## Li2PbGeS4 in I-42m, +2.4% uniaxial strain along [001], other dimensions held
r2SCAN results
softest optical mode frequency at q = 0 (negative if unstable): -29.61 1/cm
average high-frequency dielectric constant: 6.612
polarization-averaged long-wavelength refractive index: 2.571
refractive index difference n_e − n_o: -0.015

## beryllium gallium aluminum telluride BeGaAlTe4 in I-4, under biaxial strain of -0.8% in the (001) plane
HSE06 results
softest optical mode frequency at q = 0 (negative if unstable): 72.05 1/cm

## Ge3Sn5 in R3m
GFN1-xTB (tight binding) results
softest optical mode frequency at q = 0 (negative if unstable): 22.54 1/cm

## barium aluminum arsenide BaAl2As2 in R-3m
PET-OMat-S (machine-learned potential) results
softest optical mode frequency at q = 0 (negative if unstable): 83.58 1/cm

## Ti-Fe compound TiFe in Cmmm
PBEsol results
softest optical mode frequency at q = 0 (negative if unstable): 143.7 1/cm

## Rh2PdSi2 in P4/mbm
PBEsol results
softest optical mode frequency at q = 0 (negative if unstable): 47.91 1/cm
phonon-limited in-plane resistivity ρ_ab at 300 K: 22.19 μΩ·cm
300 K lattice-scattering resistivity along c: 12.46 μΩ·cm
λ_ep: 0.331
electron mean free path (EMFP) at 300 K: 8.386 nm

## RuRhPt2Al4 in P4mm
PET-OMat-S (machine-learned potential) results
softest optical mode frequency at q = 0 (negative if unstable): 68.77 1/cm

## AlGa3NAs3 in Amm2
PET-MAD-S 1.6 (machine-learned potential) results
softest optical mode frequency at q = 0 (negative if unstable): 38.78 1/cm